DFT results

r²SCAN+D3(BJ) run on AsP3Te6 in Cm finished: bulk modulus B = 27 GPa
DFT-r2SCAN run on Pt2Pd(110) surface in I4/mmm, 5.9 Å thick finished: average distance from each atom to its closest neighbor = 2.725 Å, film thickness measured between the outermost atomic centers = 4.049 Å, min. internuclear distance = 2.710 Å
N12 run on PdAuCuSn2 in P3m1 (remark: doubtful: it includes the strain energy of another functional's geometry) finished: ΔEf = -0.3 eV/atom
DFT (LDA) run on Hf6ZnSn2, slab model of the (10-10) surface, thickness ≈ 13 Å, indices referred to the ordered cell, Sb substituted for the outermost Sn finished: calculated band gap Eg = 0.0 eV
DFT (LDA) run on Ti4SnTe8(001) surface in F-43m, 16.9 Å thick (remark: doubtful: it includes the strain energy of another functional's geometry) finished: surface energy per unit area = 0.3 J/m2
DFT-PBEsol run on Ba2VO4(001) surface in I4/mmm, 19.9 Å thick finished: work function = 1.2 eV
DFT-r2SCAN run on La2YP2 in P4/mbm finished: V/N = 26 Å³ per atom
BEEF-vdW run on Nb4B2SnGe in P-6m2 (remark: doubtful: it includes the strain energy of another functional's geometry) finished: ΔEf = -0.5 eV/atom
DFT-PBEsol run on CaMg2P2O8 in P-3 finished: wavenumber of the lowest-lying optical phonon at the Brillouin zone centre (negative if imaginary) = 80.12 1/cm
DFT-r2SCAN run on Cu14ZnGe in Amm2, neutral Cu monovacancy (site 1 of 7), supercell of 48 atoms finished: mean radial displacement of the defect's first coordination shell (positive outward) = -0.028 Å, maximum atomic displacement in the host lattice = 0.050 Å
DFT (LDA) run on AgCu4Al3 in P3m1, Au incorporated on the Cu sublattice (next to 6 Al and 6 Cu), doped with 25% gold finished: N(E) within ~0.4 eV of EF = 0.283 states/eV per atom
DFT-HSE06 run on WRhPtNi(100) surface in I-4m2, 5.7 Å thick finished: work function = 4.9 eV
DFT-r2SCAN run on La3AgAu in Cmcm finished: bulk modulus B = 39 GPa
HSEsol run on ScPbIO6(11-20) surface in P312, 8.1 Å thick finished: calculated band gap Eg = 3.2 eV
DFT-PBEsol run on TlTaF6 in R-3m, neutral F monovacancy, supercell of 24 atoms finished: calculated widest band gap in the vicinity of the Fermi level = 3.515 eV, calculated E_gap (HOMO-LUMO) = 0.583 eV
DFT-r2SCAN run on V4FeGe3(101) surface in I4/mcm, 8.5 Å thick (remark: doubtful) finished: calculated band gap Eg = 0.0 eV